DFT results

Compound & Space group & Case & Theory & Surface energy [J/m2] \\
\hline
SrIr2Si2(100) & I4/mmm, no. 139 & film 4.1 angstroms in thickness & GGA-PBEsol & 1.8 \\